Computed values

orthorhombic F6Sr2Zn (Cmce, #64), p-type carriers; HSE06 with spin–orbit coupling (remark: The holes are so heavy that they may hop rather than move in bands, which the calculation assumes); 300 K Seebeck coefficient when doped to 1e+18 carriers per cubic centimeter: 811 μV/K; 300 K Seebeck coefficient when doped to 1e+19 carriers per cubic centimeter: 612 μV/K; 300 K Seebeck coefficient when doped to 1e+20 carriers per cubic centimeter: 414 μV/K; 300 K Seebeck coefficient when doped to 1e+21 carriers per cubic centimeter: 215 μV/K
rhombohedral CsLuS2 (R-3m, #166); r2SCAN+rVV10; mean force-constant self-term for Cs: 40 N/m; mean force-constant self-term for Lu: 134 N/m; mean force-constant self-term for S: 101 N/m